Computed values

Within r2SCAN+rVV10, with faces that a learned potential relaxed and DFT didn't, Cs2Sc6S9 (space group No. 162) (face: (2 -1 4)) is found to have a formation energy of a 5 nm nanoparticle from MLIP-relaxed slabs (no DFT relaxation) of -2.000 eV/atom.
LiLaCu2Se3 (010) (space group No. 62) was studied in r2SCAN+rVV10, where its surface energy σ equals 0.56 J/m2.
Within r2SCAN, Ca15Ru(O2)16 (space group No. 139) is found to have a ΔEf of -1.91 eV/atom.
Cs2Ir2Cu4P5 (space group No. 139) was studied in PBEsol, where its cell volume per atom equals 19.6 Å³/atom.
Within derived from HSE06, and from the study of a defect (r2SCAN, against HSE06's band edges), H_{i} in Li2Ga2TiGeO8 (space group No. 146) is found to have an energy of formation of singly positively charged hydrogen with the Fermi energy at the hydrogen donor level of 2.00 eV.
Within r2SCAN, Cs3Cu2AlSn2S8 (112) (space group No. 89) (remark: perhaps lowered by a distortion) is found to have a surface energy σ of 0.44 J/m2.
Within r2SCAN, Fe2Al3Si (space group No. 227) is found to have an incompressibility of 135 GPa.
BaSc2Te4 (111) (space group No. 10) was studied in r2SCAN, where its surface energy σ equals 0.27 J/m2.